Calculated properties

compound & symmetry & case & theory & N(E) within ~0.2 eV of E_F [states/eV per atom] \\
\hline
La3NiCu3 & C2/m & (100)-oriented surface, 10.0 Å film & GGA-PBEsol & 0.950 \\
CuAl2Se4 & I-42m & (101)-oriented surface, 14.3 Å film & optB86b-vdW & 0.713 \\
TiMo2 & I4/mmm & (110)-oriented surface, 11.0 Å film & DFT-LDA & 0.951 \\
TaV2Si6 & C222 & - & HSE06 hybrid DFT & 0.332 \\
NbRh & P21/m & (010) surface, 9.1 Å film & DFT-LDA & 1.095 \\
Ta3MoAs3P & Cm & (010) surface, 6.7 Å film & HSE06 hybrid DFT & 0.386 \\
Ta2NbWC3 & R3m & (11-20)-oriented surface, 7.7 Å film & vdW-DF-cx & 0.668 \\
PdAu2Sn4 & C2/m & (010)-oriented surface, 8.3 Å film & r2SCAN+SOC & 0.489 \\